Simulation summary

formula  space group  case  functional  remark  effective phonon energy at charge 0, 0/-1 configuration coordinate [meV]  structural relaxation energy of the q = -1 state from the atomic positions of the q = 0 state [eV]  mean number of phonons emitted (Huang–Rhys factor) on relaxing in charge state -1 from the charge 0 geometry  effective phonon energy at charge -1, 0/-1 configuration coordinate [meV]  full width at half maximum of the emission band at 0 K for electron capture at charge 0 [eV]
HZO  Pc, #7  scandium substituting for hafnium, net spin 1 μB at charge 0 and 0 μB at charge -1  HSE06  the same atoms are lower as another defect; such values missed their lab check  31  1.29  32  35  0.56